Simulation summary

NiAs-type nickel bismuthide(11-20) (10.3 Å thick layer) was studied in GGA-PBEsol, where its DOS within ~0.4 eV of EF equals 0.635 states/eV per atom.

TaWN2 in Pmm2 was studied in AM05, where its DOS within ~0.4 eV of EF equals 0.383 states/eV per atom.

W substituting for Mo (7-fold site) in TiMoP in Pmn21 (12.5% W) was studied in AM05, where its DOS within ~0.4 eV of EF equals 0.568 states/eV per atom.

A neutral Pt vacancy (site 3 of 4) in Pt4GeSi3 in Pm (32-atom cell) was studied in GGA-PBE, where its DOS within ~0.4 eV of EF equals 0.258 states/eV per atom.

Within GGA-PBE, HfZr2N3 (hafnium zirconium nitride) in No. 139 is found to have a DOS within ~0.4 eV of EF of 0.318 states/eV per atom.

N substituting for C (next to 1 V) in InVC2 in P3m1 (25% N) was studied in LAK, where its DOS within ~0.4 eV of EF equals 0.333 states/eV per atom, its spin polarization P close to the Fermi level equals 59.68 %, its total magnetic moment per cell equals 1.193 μ_B and its highest spin moment of any atom equals 0.861 μ_B.

intermetallic LaAc3 in No. 221 was studied in GGA-PBEsol, where its DOS within ~0.4 eV of EF equals 1.643 states/eV per atom, its highest Γ-point phonon frequency of the simulation cell equals 89.15 1/cm and its mixing energy relative to Ac and La in the Fm-3m structure equals 9.106 meV/atom.

Within GGA-PBE, Nb4TiN5 (niobium titanium nitride) in No. 139 is found to have a DOS within ~0.4 eV of EF of 0.461 states/eV per atom.

A neutral interstitial H atom in GaBNSb in No. 160 (supercell of 28 atoms) was studied in rev-vdW-DF2, where its DOS within ~0.4 eV of EF equals 0.126 states/eV per atom.

Pb replacing In in InCu3O2 (indium copper oxide) in No. 166 (1/4 substitution) was studied in GGA-PBE (remark: doubtful), where its DOS within ~0.4 eV of EF equals 0.182 states/eV per atom.

Ir replacing Co in intermetallic CoNi in No. 187 (1/18 substitution) was studied in GGA-PBEsol, where its DOS within ~0.4 eV of EF equals 1.153 states/eV per atom, its spin polarization P close to the Fermi level equals -65.02 %, its total magnetic moment per cell equals 41.06 μ_B and its highest spin moment of any atom equals 1.695 μ_B.

A neutral P-on-C antisite in Nb2CP MAX phase (supercell of 32 atoms) was studied in optB88-vdW, where its DOS within ~0.4 eV of EF equals 0.366 states/eV per atom.

Al substituting for Cu in CuBr2 in C2/m (under -0.8% of biaxial strain in the (001) plane, 25% Al) was studied in r2SCAN+D3(BJ) (remark: doubtful: the average over energy may be far from the value at the Fermi level itself, and can even change the other way), where its DOS within ~0.4 eV of EF equals 0.519 states/eV per atom.

Within r²SCAN, Ti2NbTa2C5 in R3m is found to have a DOS within ~0.4 eV of EF of 0.296 states/eV per atom.

Cs4PBr in R-3m was studied in GGA-PBE, where its DOS within ~0.4 eV of EF equals 0.222 states/eV per atom.

Ag replacing Pd in FePdSi4 (iron palladium silicide) in No. 166 (1/4 substitution) was studied in revTPSS, where its DOS within ~0.4 eV of EF equals 0.334 states/eV per atom.